## Ba3SrNb2O9 in P6_3/mmc, biaxially strained by -2.25% in the (0001) plane, cell otherwise fixed
DFT (r2SCAN) results
strain-induced change in total energy: 13.62 meV/atom
average in-plane stress (σxx + σyy)/2 (tensile > 0): -5.702 GPa

## NaCl-type lanthanum arsenide, -3% equibiaxial strain in (001)
MACE-MPA-0 (machine-learned potential) results
strain-induced change in total energy: 29.54 meV/atom
average in-plane stress (σxx + σyy)/2 (tensile > 0): -5.681 GPa

## ordered Cd0.5Zn0.5O in P3m1, biaxially strained by +2% in the (0001) plane, cell otherwise fixed
PET-OMat-S (machine-learned potential) results
strain-induced change in total energy: 7.556 meV/atom
average in-plane stress (σxx + σyy)/2 (tensile > 0): 3.999 GPa

## NbW2Ge3Si3 in I4mm, +1% equibiaxial strain in (100)
DFT (r2SCAN) results
remark: doubtful
strain-induced change in total energy: 2.896 meV/atom

## Sb2Te3, sheet, +0.8% uniaxial strain along a shortest lattice vector
DFT (PBEsol) results
strain-induced change in total energy: 0.272 meV/atom
uniaxial stress as force per unit width (positive for tension): 0.465 N/m

## ordered Mg0.75Zn0.25O in Pm-3m, under uniaxial strain of -1.2% in the [111] direction
DFT (PBEsol) results
strain-induced change in total energy: 1.384 meV/atom
applied uniaxial stress (σ > 0 for tension): -3.670 GPa

## alpha-silicon nitride, +3% shear deformation between [11-20] and [0001]
SevenNet-0 (machine-learned potential) results
strain-induced change in total energy: 3.448 meV/atom
shear stress τ: 3.442 GPa

## FePt4Co3 in P-4m2, biaxially strained by +1.5% in the (001) plane, cell otherwise fixed
EAM (force field) results
strain-induced change in total energy: 9.057 meV/atom
average in-plane stress (σxx + σyy)/2 (tensile > 0): 7.316 GPa

## C11b tungsten disilicide, +1% equibiaxial strain in (001)
MACE-MPA-0 (machine-learned potential) results
strain-induced change in total energy: 5.546 meV/atom
average in-plane stress (σxx + σyy)/2 (tensile > 0): 6.466 GPa

## Ta3Ru2Rh2Co5 in Pmm2, -1.5% equibiaxial strain in (001)
MACE-MPA-0 (machine-learned potential) results
strain-induced change in total energy: 6.873 meV/atom
average in-plane stress (σxx + σyy)/2 (tensile > 0): -5.665 GPa

## Cu2O in Pn-3m, +3% uniaxial strain along [111], other dimensions held
PET-OMat-S (machine-learned potential) results
strain-induced change in total energy: 3.529 meV/atom
applied uniaxial stress (σ > 0 for tension): 2.738 GPa

## orthorhombic nickel germanide in Pnma, under uniaxial strain of +1% in the [010] direction
PET-OMAD-S (machine-learned potential) results
strain-induced change in total energy: 0.205 meV/atom
applied uniaxial stress (σ > 0 for tension): 0.496 GPa